Relaxed structures from a DFT study of an adatom of Br on free-standing monolayer 2H-MoTe2

They can include metastable forms and reference structures, such as a clean host or a free molecule. Learned potentials proposed many of the starting structures, and made any amorphous part.

A slab (BrMo36Te72, charge +2, net moment 1 μB), relaxed in r2SCAN+rVV10:
109
Lattice="21.2375 0 0 -10.6187 18.3922 0 0 0 20" pbc="T T F"
Te 7.083 2.044 7.125
Te 10.617 2.047 7.128
Te 0.018 2.073 7.101
Te 17.679 2.072 7.1
Te 1.777 5.12 7.122
Te 5.314 5.112 7.128
Te 8.853 5.108 7.133
Te 12.385 5.11 7.128
Te 15.921 5.123 7.126
Te -3.539 8.174 7.13
Te 0.001 8.176 7.132
Te 3.543 8.174 7.138
Te 7.081 8.17 7.128
Te 10.621 8.172 7.125
Te 14.162 8.175 7.138
Te -5.306 11.241 7.13
Te -1.766 11.239 7.139
Te 1.77 11.239 7.132
Te 5.305 11.23 7.122
Te 12.395 11.227 7.125
Te -3.538 14.302 7.13
Te 0.001 14.306 7.13
Te 7.064 14.277 7.101
Te 10.636 14.279 7.097
Te -8.817 17.371 7.097
Te -5.294 17.372 7.124
Te -1.767 17.368 7.137
Te 1.756 17.371 7.126
Te 5.276 17.374 7.1
Te 3.542 2.042 7.161
Te 14.16 2.044 7.156
Te -1.767 5.096 7.164
Te 8.852 11.241 7.161
Te -7.088 14.311 7.167
Te 3.553 14.311 7.163
Te 8.851 17.371 7.272
Mo 7.08 0.005 8.931
Mo 10.62 0.008 8.93
Mo 0.162 0.091 8.935
Mo 17.543 0.091 8.935
Mo 19.466 3.006 8.935
Mo 1.746 3.093 8.934
Mo 5.33 3.076 8.931
Mo 8.845 3.061 8.929
Mo 12.377 3.073 8.931
Mo 15.952 3.093 8.934
Mo 0.026 6.136 8.933
Mo 3.541 6.123 8.931
Mo 7.081 6.13 8.929
Mo 10.622 6.137 8.929
Mo 14.152 6.128 8.931
Mo 17.68 6.136 8.933
Mo -5.302 9.203 8.932
Mo -1.772 9.188 8.932
Mo 1.769 9.197 8.932
Mo 5.318 9.201 8.931
Mo 8.852 9.176 8.931
Mo 12.385 9.194 8.931
Mo 3.549 12.238 8.933
Mo 14.153 12.235 8.933
Mo -3.542 12.263 8.932
Mo 0.007 12.268 8.932
Mo 7.044 12.27 8.934
Mo 10.658 12.279 8.934
Mo 8.852 15.144 8.935
Mo -5.289 15.346 8.933
Mo -1.771 15.319 8.932
Mo 1.757 15.34 8.933
Mo 5.361 15.36 8.935
Mo 12.336 15.358 8.935
Mo -7.073 18.351 8.934
Mo 3.528 18.36 8.934
Te 8.851 17.371 10.372
Te 3.547 2.045 10.705
Te 7.085 2.044 10.734
Te 10.615 2.048 10.732
Te 14.155 2.047 10.71
Te -1.767 5.099 10.705
Te 1.78 5.124 10.744
Te 5.316 5.112 10.732
Te 8.853 5.108 10.724
Te 12.384 5.111 10.732
Te 15.918 5.126 10.739
Te -3.539 8.175 10.735
Te 0.001 8.177 10.733
Te 3.544 8.173 10.724
Te 7.081 8.169 10.732
Te 10.621 8.171 10.735
Te 14.161 8.175 10.724
Te -5.305 11.24 10.735
Te -1.766 11.239 10.725
Te 1.77 11.239 10.733
Te 5.303 11.225 10.743
Te 8.852 11.235 10.706
Te 12.398 11.223 10.741
Te -7.085 14.31 10.702
Te -3.537 14.302 10.735
Te 0 14.306 10.734
Te 3.551 14.309 10.705
Te -5.289 17.372 10.741
Te -1.767 17.369 10.724
Te 1.751 17.371 10.739
Te 0.022 2.082 10.766
Te 17.675 2.082 10.767
Te 7.058 14.269 10.766
Te 10.641 14.271 10.771
Te -8.807 17.37 10.771
Te 5.266 17.373 10.766
Br 8.856 17.368 12.903

A slab (BrMo36Te72, charge +1), relaxed in r2SCAN+rVV10:
109
Lattice="21.2375 0 0 -10.6187 18.3922 0 0 0 20" pbc="T T F"
Te 7.083 2.048 7.126
Te 10.617 2.047 7.126
Te 0.022 2.075 7.094
Te 17.683 2.07 7.096
Te 1.777 5.124 7.124
Te 5.313 5.112 7.127
Te 8.848 5.11 7.137
Te 12.384 5.108 7.127
Te 15.919 5.119 7.124
Te -3.542 8.172 7.129
Te -0.003 8.174 7.128
Te 3.538 8.175 7.137
Te 7.079 8.172 7.127
Te 10.615 8.17 7.127
Te 14.155 8.171 7.138
Te -5.311 11.237 7.127
Te -1.773 11.238 7.138
Te 1.768 11.24 7.126
Te 5.301 11.228 7.121
Te 12.394 11.224 7.121
Te -3.541 14.304 7.125
Te 0 14.304 7.125
Te 7.066 14.278 7.092
Te 10.635 14.276 7.092
Te -8.81 17.375 7.093
Te -5.291 17.372 7.12
Te -1.768 17.372 7.135
Te 1.757 17.371 7.12
Te 5.283 17.372 7.094
Te 3.542 2.046 7.158
Te 14.161 2.041 7.156
Te -1.771 5.094 7.162
Te 8.847 11.24 7.154
Te -7.092 14.312 7.158
Te 3.554 14.313 7.155
Te 8.858 17.373 7.265
Mo 7.077 0.008 8.926
Mo 10.625 0.007 8.925
Mo 0.165 0.094 8.929
Mo 17.55 0.088 8.93
Mo 19.471 3.001 8.93
Mo 1.744 3.095 8.93
Mo 5.327 3.076 8.929
Mo 8.85 3.059 8.927
Mo 12.376 3.072 8.928
Mo 15.956 3.089 8.93
Mo 0.02 6.137 8.93
Mo 3.544 6.126 8.929
Mo 7.073 6.136 8.928
Mo 10.624 6.133 8.928
Mo 14.152 6.121 8.929
Mo 17.675 6.134 8.93
Mo -5.306 9.198 8.928
Mo -1.773 9.186 8.928
Mo 1.761 9.201 8.927
Mo 5.316 9.198 8.927
Mo 8.847 9.181 8.927
Mo 12.378 9.194 8.927
Mo 3.544 12.243 8.925
Mo 14.15 12.24 8.926
Mo -3.551 12.266 8.926
Mo 0.006 12.266 8.925
Mo 7.042 12.275 8.927
Mo 10.654 12.271 8.926
Mo 8.851 15.148 8.927
Mo -5.294 15.343 8.926
Mo -1.77 15.319 8.924
Mo 1.756 15.341 8.925
Mo 5.365 15.358 8.927
Mo 12.335 15.36 8.926
Mo -7.064 18.356 8.929
Mo 3.534 18.353 8.927
Te 8.86 17.371 10.363
Te 3.546 2.047 10.701
Te 7.084 2.046 10.728
Te 10.617 2.045 10.727
Te 14.157 2.042 10.701
Te -1.771 5.095 10.699
Te 1.779 5.127 10.736
Te 5.313 5.112 10.729
Te 8.848 5.109 10.718
Te 12.383 5.108 10.729
Te 15.917 5.122 10.735
Te -3.542 8.174 10.729
Te -0.003 8.177 10.728
Te 3.539 8.177 10.717
Te 7.078 8.173 10.728
Te 10.615 8.17 10.728
Te 14.155 8.172 10.718
Te -5.311 11.239 10.727
Te -1.772 11.24 10.715
Te 1.767 11.242 10.726
Te 5.298 11.227 10.732
Te 8.847 11.238 10.7
Te 12.396 11.223 10.732
Te -7.091 14.311 10.695
Te -3.54 14.304 10.725
Te -0.001 14.305 10.724
Te 3.551 14.312 10.696
Te -5.287 17.37 10.734
Te -1.768 17.371 10.715
Te 1.753 17.369 10.731
Te 0.025 2.082 10.763
Te 17.679 2.078 10.761
Te 7.06 14.271 10.759
Te 10.642 14.268 10.758
Te -8.8 17.371 10.76
Te 5.272 17.369 10.759
Br 8.868 17.367 12.908

A slab (BrMo36Te72, charge +1, net moment 2 μB), relaxed in r2SCAN+rVV10:
109
Lattice="21.2375 0 0 -10.6187 18.3922 0 0 0 20" pbc="T T F"
Te 3.534 2.049 6.937
Te 7.073 2.048 6.927
Te 10.612 2.05 6.926
Te 14.154 2.048 6.932
Te 0.001 2.052 6.929
Te 17.686 2.06 6.918
Te -1.772 5.106 6.942
Te 1.765 5.113 6.934
Te 5.305 5.116 6.929
Te 8.844 5.114 6.927
Te 12.382 5.115 6.925
Te 15.923 5.12 6.925
Te -3.543 8.177 6.931
Te -0.003 8.178 6.933
Te 3.536 8.178 6.934
Te 7.072 8.178 6.928
Te 10.615 8.181 6.926
Te 14.157 8.179 6.928
Te -5.311 11.246 6.929
Te -1.771 11.242 6.933
Te 1.765 11.243 6.932
Te 5.305 11.244 6.932
Te 8.843 11.245 6.934
Te 12.387 11.241 6.924
Te -7.087 14.311 6.939
Te -3.545 14.307 6.93
Te -0.003 14.309 6.93
Te 3.542 14.31 6.94
Te 7.073 14.306 6.926
Te 10.62 14.308 6.922
Te -8.846 17.373 6.923
Te -5.308 17.374 6.925
Te -1.774 17.372 6.928
Te 1.757 17.373 6.924
Te 5.29 17.375 6.917
Te 8.847 17.376 6.977
Mo 0.045 0.026 8.738
Mo 7.078 0.003 8.724
Mo 10.612 0.007 8.723
Mo 17.641 0.033 8.718
Mo 1.76 3.073 8.733
Mo 5.308 3.075 8.726
Mo 8.842 3.068 8.723
Mo 12.382 3.072 8.722
Mo 15.925 3.084 8.725
Mo 19.461 3.051 8.733
Mo 0 6.138 8.732
Mo 3.535 6.133 8.73
Mo 7.077 6.135 8.725
Mo 10.614 6.139 8.722
Mo 14.151 6.135 8.723
Mo 17.69 6.134 8.728
Mo -5.313 9.204 8.726
Mo -1.775 9.197 8.729
Mo 1.767 9.2 8.73
Mo 5.306 9.203 8.728
Mo 8.843 9.196 8.724
Mo 12.388 9.2 8.723
Mo -3.541 12.264 8.727
Mo -0.002 12.268 8.729
Mo 3.535 12.259 8.73
Mo 7.071 12.271 8.73
Mo 10.625 12.269 8.721
Mo 14.152 12.259 8.726
Mo -5.31 15.337 8.727
Mo -1.776 15.328 8.726
Mo 1.765 15.335 8.727
Mo 5.319 15.343 8.731
Mo 8.849 15.28 8.736
Mo 12.375 15.338 8.733
Mo -7.078 18.385 8.723
Mo 3.524 18.387 8.724
Te 8.853 17.37 10.428
Te 3.54 2.045 10.519
Te 7.075 2.047 10.521
Te 14.15 2.049 10.515
Te 0.001 2.058 10.545
Te 10.613 2.051 10.52
Te 17.679 2.062 10.534
Te -1.775 5.109 10.521
Te 1.767 5.115 10.53
Te 5.308 5.115 10.525
Te 8.847 5.113 10.52
Te 12.381 5.114 10.52
Te 15.918 5.12 10.526
Te -3.546 8.178 10.525
Te -0.004 8.18 10.528
Te 3.537 8.178 10.525
Te 7.076 8.177 10.523
Te 10.616 8.18 10.52
Te 14.155 8.178 10.52
Te -5.313 11.245 10.524
Te -1.772 11.243 10.524
Te 1.764 11.244 10.528
Te 5.306 11.243 10.528
Te 8.849 11.243 10.517
Te 12.385 11.239 10.524
Te -7.083 14.308 10.52
Te -3.544 14.308 10.524
Te -0.004 14.311 10.524
Te 3.539 14.311 10.519
Te 7.068 14.302 10.542
Te 10.624 14.29 10.54
Te -8.829 17.376 10.542
Te -5.307 17.376 10.525
Te -1.773 17.374 10.521
Te 1.756 17.376 10.525
Te 5.284 17.379 10.533
Br 9.61 16.927 13.083

A slab (BrMo36Te72, net moment 1 μB), relaxed in r2SCAN+rVV10:
109
Lattice="21.2375 0 0 -10.6187 18.3922 0 0 0 20" pbc="T T F"
Te -0.003 2.045 6.906
Te 7.081 2.044 6.91
Te 10.622 2.044 6.901
Te 14.161 2.045 6.903
Te 17.702 2.045 6.914
Te 3.546 2.055 6.896
Te -1.77 5.11 6.908
Te 1.769 5.104 6.918
Te 5.312 5.115 6.902
Te 8.851 5.111 6.901
Te 12.391 5.111 6.906
Te 15.93 5.11 6.905
Te -3.539 8.175 6.912
Te -0.001 8.173 6.909
Te 3.538 8.174 6.906
Te 7.079 8.176 6.906
Te 10.621 8.176 6.903
Te 14.161 8.175 6.905
Te -5.309 11.239 6.909
Te -1.771 11.24 6.909
Te 1.768 11.239 6.911
Te 5.308 11.24 6.905
Te 8.845 11.237 6.901
Te 12.391 11.242 6.914
Te -7.079 14.301 6.907
Te -3.545 14.307 6.919
Te -0.001 14.304 6.907
Te 3.539 14.304 6.905
Te 7.083 14.307 6.916
Te 10.614 14.3 6.901
Te -5.296 17.37 6.896
Te -1.764 17.369 6.902
Te 1.771 17.369 6.906
Te 5.306 17.368 6.901
Te 8.843 17.368 6.901
Te -8.848 17.37 6.952
Mo 3.592 0.03 8.696
Mo 10.619 0.002 8.698
Mo 14.161 0.001 8.698
Mo 21.194 0.016 8.713
Mo 1.772 3.049 8.708
Mo -1.761 3.071 8.707
Mo 5.307 3.077 8.7
Mo 8.856 3.069 8.697
Mo 12.39 3.064 8.697
Mo 15.926 3.069 8.7
Mo -3.539 6.128 8.704
Mo -0.005 6.132 8.705
Mo 3.547 6.132 8.702
Mo 7.082 6.13 8.698
Mo 10.618 6.133 8.697
Mo 14.162 6.133 8.7
Mo -5.312 9.197 8.704
Mo -1.767 9.198 8.705
Mo 1.769 9.193 8.703
Mo 5.307 9.198 8.7
Mo 8.851 9.197 8.698
Mo 12.39 9.192 8.7
Mo -7.07 12.266 8.707
Mo -3.541 12.256 8.706
Mo -0.003 12.263 8.703
Mo 3.541 12.262 8.702
Mo 7.079 12.255 8.701
Mo 10.607 12.261 8.698
Mo -5.323 15.336 8.708
Mo -1.765 15.332 8.702
Mo 1.77 15.324 8.7
Mo 5.304 15.33 8.701
Mo 8.86 15.333 8.706
Mo 12.381 15.281 8.713
Mo -3.531 18.384 8.7
Mo 7.073 18.382 8.698
Te -8.854 17.367 10.404
Te 7.084 2.047 10.487
Te 10.622 2.045 10.494
Te 14.159 2.044 10.494
Te 17.696 2.041 10.491
Te -0.004 2.053 10.516
Te 3.553 2.06 10.508
Te -1.772 5.112 10.503
Te 1.772 5.107 10.493
Te 5.315 5.115 10.498
Te 8.852 5.11 10.494
Te 12.389 5.109 10.491
Te 15.927 5.108 10.498
Te -3.54 8.174 10.496
Te 0.001 8.175 10.501
Te 3.541 8.175 10.498
Te 7.081 8.175 10.491
Te 10.619 8.174 10.494
Te 14.158 8.173 10.498
Te -5.308 11.236 10.504
Te -1.769 11.24 10.501
Te 1.77 11.24 10.495
Te 5.309 11.239 10.497
Te 8.846 11.235 10.498
Te 12.385 11.239 10.491
Te -7.073 14.297 10.516
Te -3.54 14.308 10.493
Te 0.001 14.306 10.498
Te 3.539 14.305 10.497
Te 7.079 14.305 10.492
Te 10.607 14.284 10.514
Te -5.289 17.374 10.508
Te -1.761 17.373 10.499
Te 1.772 17.371 10.491
Te 5.304 17.37 10.498
Te 8.825 17.371 10.513
Br -9.582 16.952 13.104

A slab (BrMo36Te72, net moment 1 μB), relaxed in r2SCAN+rVV10:
109
Lattice="21.2375 0 0 -10.6187 18.3922 0 0 0 20" pbc="T T F"
Te 3.54 2.043 6.919
Te 7.08 2.043 6.916
Te 10.621 2.043 6.918
Te 17.7 2.034 6.927
Te -0.001 2.052 6.909
Te 14.163 2.051 6.91
Te -1.771 5.105 6.929
Te 1.77 5.113 6.917
Te 5.309 5.109 6.916
Te 8.851 5.109 6.915
Te 12.391 5.114 6.916
Te 15.932 5.105 6.929
Te -3.539 8.175 6.924
Te 0 8.175 6.925
Te 3.536 8.172 6.916
Te 7.08 8.176 6.918
Te 10.624 8.173 6.915
Te 14.161 8.175 6.924
Te -5.308 11.239 6.923
Te -1.769 11.239 6.924
Te 1.774 11.244 6.927
Te 5.303 11.238 6.906
Te 8.857 11.237 6.905
Te 12.385 11.245 6.929
Te -7.083 14.306 6.927
Te -3.539 14.304 6.924
Te 0.007 14.306 6.927
Te 3.551 14.312 6.928
Te 7.08 14.314 6.931
Te 10.61 14.312 6.926
Te -8.842 17.365 6.909
Te -5.304 17.368 6.915
Te -1.772 17.368 6.916
Te 1.766 17.366 6.906
Te 5.317 17.368 6.932
Te 8.844 17.367 6.935
Mo 0.018 0.01 8.695
Mo 7.081 0 8.712
Mo 14.143 0.007 8.693
Mo 17.697 0 8.736
Mo 1.766 3.071 8.709
Mo 5.312 3.066 8.71
Mo 8.849 3.067 8.709
Mo 12.395 3.072 8.708
Mo 15.934 3.054 8.721
Mo 19.466 3.054 8.721
Mo -3.538 6.134 8.72
Mo 0.003 6.13 8.717
Mo 3.541 6.131 8.713
Mo 7.081 6.129 8.709
Mo 10.62 6.131 8.712
Mo 14.157 6.13 8.717
Mo -5.308 9.197 8.719
Mo -1.769 9.197 8.72
Mo 1.774 9.195 8.716
Mo 5.302 9.198 8.707
Mo 8.858 9.2 8.707
Mo 12.387 9.194 8.716
Mo 7.081 12.244 8.689
Mo -7.075 12.261 8.719
Mo -3.539 12.261 8.719
Mo 0 12.261 8.718
Mo 3.55 12.271 8.719
Mo 10.607 12.273 8.72
Mo -5.309 15.33 8.716
Mo -1.768 15.329 8.716
Mo 1.783 15.333 8.719
Mo 5.315 15.329 8.738
Mo 8.847 15.325 8.737
Mo 12.377 15.328 8.72
Mo -7.074 18.385 8.709
Mo 0 18.385 8.708
Te 0.006 2.039 10.509
Te 3.54 2.042 10.5
Te 7.081 2.045 10.506
Te 10.622 2.043 10.498
Te 14.155 2.038 10.507
Te 17.7 2.042 10.532
Te -1.767 5.105 10.511
Te 1.773 5.108 10.511
Te 5.312 5.109 10.507
Te 8.849 5.109 10.506
Te 12.387 5.108 10.51
Te 15.928 5.105 10.511
Te -3.539 8.176 10.517
Te 0.003 8.174 10.512
Te 3.543 8.174 10.51
Te 7.08 8.177 10.498
Te 10.617 8.174 10.509
Te 14.157 8.174 10.512
Te -5.308 11.24 10.516
Te -1.769 11.24 10.515
Te 1.776 11.241 10.51
Te 5.319 11.24 10.506
Te 8.841 11.239 10.507
Te 12.383 11.242 10.508
Te -7.081 14.308 10.51
Te -3.538 14.307 10.511
Te 0.005 14.31 10.51
Te 3.541 14.305 10.53
Te 7.079 14.295 10.526
Te 10.618 14.306 10.533
Te -8.849 17.377 10.508
Te -5.307 17.373 10.51
Te -1.768 17.373 10.509
Te 1.773 17.378 10.509
Te 5.295 17.379 10.523
Te 8.868 17.38 10.52
Br 7.06 16.249 13.095

A slab (BrMo36Te72, net moment 1 μB), relaxed in r2SCAN+rVV10:
109
Lattice="21.2375 0 0 -10.6187 18.3922 0 0 0 20" pbc="T T F"
Te -0.007 2.039 6.936
Te 3.543 2.037 6.907
Te 7.082 2.039 6.912
Te 10.617 2.039 6.912
Te 14.156 2.037 6.907
Te 17.707 2.039 6.936
Te -1.769 5.096 6.928
Te 1.767 5.116 6.906
Te 5.307 5.107 6.913
Te 8.85 5.107 6.908
Te 12.393 5.107 6.913
Te 15.933 5.115 6.907
Te -3.535 8.169 6.928
Te -0.003 8.169 6.928
Te 3.538 8.179 6.911
Te 7.078 8.175 6.907
Te 10.621 8.175 6.908
Te 14.162 8.179 6.912
Te -5.307 11.241 6.923
Te -1.77 11.241 6.924
Te 1.768 11.241 6.923
Te 5.305 11.24 6.912
Te 8.85 11.243 6.913
Te 12.394 11.24 6.912
Te -7.082 14.312 6.929
Te -3.539 14.305 6.924
Te 0 14.305 6.924
Te 3.543 14.312 6.928
Te 7.072 14.305 6.907
Te 10.626 14.305 6.907
Te -8.861 17.377 6.929
Te -5.316 17.371 6.929
Te -1.77 17.368 6.923
Te 1.777 17.37 6.928
Te 5.321 17.377 6.928
Te 8.849 17.379 6.936
Mo -0.002 0.002 8.741
Mo 3.525 0.004 8.721
Mo 7.079 0.003 8.715
Mo 10.62 0.003 8.715
Mo 14.172 0.003 8.721
Mo 17.7 0.001 8.74
Mo -1.768 3.064 8.74
Mo 1.786 3.075 8.692
Mo 5.312 3.058 8.704
Mo 8.849 3.065 8.706
Mo 12.388 3.058 8.704
Mo 15.913 3.075 8.693
Mo -0.003 6.117 8.72
Mo 3.534 6.136 8.704
Mo 7.081 6.132 8.701
Mo 10.618 6.131 8.701
Mo 14.165 6.136 8.704
Mo 17.703 6.117 8.721
Mo -1.769 9.2 8.72
Mo 1.773 9.195 8.714
Mo 5.31 9.196 8.706
Mo 8.85 9.194 8.701
Mo 12.389 9.196 8.706
Mo 15.927 9.194 8.715
Mo -3.538 12.263 8.72
Mo 0 12.262 8.72
Mo 3.543 12.261 8.714
Mo 7.072 12.264 8.704
Mo 10.627 12.264 8.705
Mo 14.156 12.261 8.715
Mo -5.306 15.326 8.72
Mo -1.77 15.326 8.72
Mo 1.768 15.326 8.72
Mo 5.319 15.337 8.721
Mo 8.85 15.309 8.693
Mo 12.378 15.337 8.722
Te 7.08 2.048 10.505
Te 10.619 2.048 10.505
Te 0.014 2.052 10.528
Te 3.538 2.053 10.507
Te 14.161 2.052 10.507
Te 17.683 2.053 10.526
Te -1.769 5.108 10.534
Te 1.777 5.104 10.507
Te 5.31 5.109 10.492
Te 8.85 5.112 10.498
Te 12.39 5.109 10.493
Te 15.923 5.104 10.507
Te -3.541 8.17 10.51
Te 0.003 8.17 10.509
Te 3.544 8.173 10.505
Te 7.082 8.173 10.498
Te 10.617 8.173 10.498
Te 14.155 8.173 10.505
Te -5.312 11.238 10.51
Te -1.769 11.24 10.517
Te 1.773 11.238 10.51
Te 5.313 11.237 10.505
Te 8.85 11.24 10.493
Te 12.386 11.237 10.506
Te -7.084 14.306 10.51
Te -3.539 14.305 10.517
Te 0 14.305 10.517
Te 3.545 14.306 10.51
Te 7.087 14.302 10.507
Te 10.611 14.302 10.508
Te -8.85 17.371 10.535
Te -5.312 17.376 10.51
Te -1.769 17.374 10.51
Te 1.773 17.375 10.51
Te 5.311 17.371 10.534
Te 8.849 17.353 10.527
Br 19.493 1.026 13.094

A slab (BrMo36Te72, charge +1), relaxed in HSE06:
109
Lattice="21.0747 0 0 -10.5374 18.2512 0 0 0 20" pbc="T T F"
Te 7.029 2.029 7.116
Te 10.538 2.03 7.116
Te 17.547 2.049 7.104
Te 0.02 2.05 7.102
Te 1.765 5.082 7.115
Te 5.274 5.071 7.115
Te 8.784 5.07 7.135
Te 12.293 5.07 7.115
Te 15.802 5.082 7.115
Te -3.509 8.112 7.12
Te 0.002 8.112 7.12
Te 3.515 8.113 7.141
Te 7.028 8.11 7.116
Te 10.539 8.11 7.116
Te 14.053 8.113 7.141
Te 5.264 11.143 7.117
Te 12.303 11.143 7.117
Te -5.266 11.155 7.122
Te -1.754 11.154 7.145
Te 1.759 11.155 7.122
Te -3.511 14.195 7.123
Te 0.003 14.195 7.123
Te 7.016 14.17 7.105
Te 10.55 14.17 7.105
Te -8.75 17.241 7.104
Te -5.252 17.236 7.117
Te -1.754 17.237 7.143
Te 1.745 17.236 7.118
Te 5.243 17.241 7.105
Te 3.513 2.026 7.167
Te 14.055 2.026 7.167
Te -1.754 5.052 7.172
Te 8.783 11.157 7.168
Te -7.038 14.205 7.175
Te 3.53 14.205 7.176
Te 8.784 17.237 7.294
Mo 7.015 0.012 8.916
Mo 10.552 0.012 8.917
Mo 0.164 0.094 8.939
Mo 17.404 0.093 8.941
Mo 8.784 3.027 8.911
Mo 19.321 2.968 8.93
Mo 1.724 3.078 8.924
Mo 5.296 3.056 8.915
Mo 12.272 3.056 8.915
Mo 15.843 3.077 8.925
Mo 0.033 6.095 8.919
Mo 3.519 6.068 8.915
Mo 7.014 6.091 8.911
Mo 10.553 6.091 8.911
Mo 14.048 6.068 8.915
Mo 17.534 6.095 8.92
Mo -5.25 9.135 8.917
Mo -1.754 9.107 8.917
Mo 1.743 9.135 8.917
Mo 5.287 9.13 8.916
Mo 8.784 9.097 8.916
Mo 12.28 9.13 8.916
Mo 3.52 12.135 8.922
Mo 14.047 12.135 8.922
Mo -3.526 12.177 8.918
Mo 0.018 12.177 8.918
Mo 6.979 12.18 8.927
Mo 10.588 12.18 8.927
Mo 8.783 15.024 8.941
Mo -5.241 15.231 8.922
Mo -1.754 15.192 8.918
Mo 1.733 15.231 8.923
Mo 5.336 15.247 8.933
Mo 12.231 15.247 8.932
Mo -7.009 18.203 8.926
Mo 3.502 18.204 8.926
Te 8.784 17.238 10.374
Te 3.523 2.033 10.677
Te 7.033 2.033 10.712
Te 10.534 2.033 10.712
Te 14.044 2.033 10.677
Te -1.754 5.062 10.674
Te 1.77 5.091 10.723
Te 5.277 5.073 10.711
Te 8.784 5.07 10.686
Te 12.29 5.073 10.711
Te 15.797 5.091 10.724
Te -3.51 8.115 10.715
Te 0.002 8.115 10.715
Te 3.515 8.111 10.689
Te 7.028 8.105 10.712
Te 10.539 8.105 10.712
Te 14.052 8.111 10.689
Te 5.259 11.132 10.726
Te 8.783 11.144 10.678
Te 12.308 11.133 10.726
Te -5.263 11.152 10.716
Te -1.754 11.153 10.691
Te 1.756 11.152 10.716
Te -7.03 14.2 10.677
Te -3.507 14.194 10.717
Te 0 14.194 10.717
Te 3.521 14.199 10.677
Te -5.242 17.237 10.726
Te -1.754 17.239 10.691
Te 1.734 17.238 10.726
Te 0.029 2.073 10.757
Te 17.539 2.073 10.757
Te 7.002 14.151 10.76
Te 10.565 14.151 10.759
Te -8.728 17.239 10.759
Te 5.22 17.238 10.759
Br 8.775 17.236 12.898

A slab (BrMo36Te72, net moment 1 μB), relaxed in HSE06:
109
Lattice="21.0747 0 0 -10.5374 18.2512 0 0 0 20" pbc="T T F"
Te -0.004 2.026 6.899
Te 3.516 2.036 6.89
Te 7.024 2.027 6.9
Te 10.538 2.028 6.888
Te 14.051 2.028 6.89
Te 17.566 2.027 6.903
Te -1.757 5.069 6.896
Te 1.754 5.062 6.908
Te 5.269 5.074 6.89
Te 8.782 5.071 6.889
Te 12.295 5.07 6.893
Te 15.807 5.07 6.892
Te -3.513 8.111 6.899
Te -0.002 8.109 6.895
Te 3.51 8.11 6.893
Te 7.023 8.112 6.894
Te 10.538 8.112 6.889
Te 14.05 8.112 6.892
Te -5.269 11.153 6.895
Te -1.759 11.153 6.895
Te 1.754 11.152 6.897
Te 5.267 11.153 6.892
Te 8.777 11.151 6.889
Te 12.295 11.156 6.903
Te -7.028 14.193 6.899
Te -3.52 14.197 6.907
Te -0.003 14.194 6.893
Te 3.511 14.194 6.892
Te 7.029 14.197 6.905
Te 10.533 14.192 6.893
Te -8.783 17.236 6.949
Te -5.26 17.237 6.889
Te -1.753 17.236 6.89
Te 1.756 17.235 6.894
Te 5.265 17.235 6.889
Te 8.776 17.235 6.894
Mo 3.56 0.027 8.686
Mo 10.536 0.002 8.678
Mo 14.051 0.001 8.678
Mo 21.032 0.015 8.702
Mo -1.749 3.048 8.689
Mo 1.757 3.026 8.692
Mo 8.787 3.045 8.678
Mo 12.294 3.039 8.677
Mo 15.802 3.045 8.68
Mo 5.264 3.053 8.682
Mo -0.007 6.085 8.686
Mo 3.518 6.085 8.683
Mo 7.026 6.082 8.678
Mo 10.535 6.086 8.677
Mo 14.053 6.085 8.679
Mo 17.561 6.08 8.683
Mo -1.754 9.127 8.684
Mo 1.754 9.121 8.682
Mo 5.264 9.127 8.68
Mo 8.783 9.126 8.678
Mo 12.293 9.12 8.68
Mo 15.802 9.126 8.683
Mo -7.016 12.171 8.688
Mo -3.515 12.161 8.685
Mo -0.005 12.168 8.682
Mo 3.513 12.168 8.681
Mo 7.024 12.16 8.681
Mo 10.523 12.167 8.681
Mo -5.283 15.218 8.691
Mo -1.752 15.214 8.683
Mo 1.755 15.205 8.68
Mo 5.261 15.212 8.682
Mo 8.791 15.215 8.69
Mo 12.285 15.165 8.702
Mo -3.505 18.242 8.682
Mo 7.017 18.24 8.681
Te -8.789 17.232 10.398
Te -0.007 2.04 10.492
Te 3.525 2.046 10.485
Te 7.029 2.03 10.461
Te 10.539 2.029 10.466
Te 14.048 2.028 10.467
Te 17.558 2.026 10.465
Te -1.76 5.074 10.477
Te 1.757 5.069 10.467
Te 5.274 5.076 10.472
Te 8.783 5.071 10.466
Te 12.293 5.069 10.462
Te 15.803 5.069 10.47
Te -3.514 8.111 10.468
Te -0.001 8.112 10.473
Te 3.512 8.112 10.47
Te 7.025 8.112 10.463
Te 10.536 8.11 10.467
Te 14.048 8.11 10.47
Te -5.267 11.148 10.476
Te 8.776 11.147 10.472
Te -1.756 11.153 10.473
Te 1.755 11.153 10.466
Te 5.266 11.152 10.47
Te 12.29 11.15 10.464
Te -7.017 14.183 10.491
Te -3.513 14.196 10.467
Te 0 14.195 10.47
Te 3.51 14.194 10.47
Te 7.022 14.193 10.466
Te 10.522 14.172 10.491
Te -5.247 17.239 10.485
Te -1.748 17.238 10.472
Te 1.756 17.237 10.463
Te 5.26 17.236 10.472
Te 8.753 17.236 10.491
Br -9.483 16.841 13.111
